Within GGA-PBEsol, HgGaAlSeTe3 (P1) is found to have an incompressibility of 31 GPa. Within GGA-PBEsol, LuBiO2S (P3m1) is found to have an incompressibility of 120 GPa.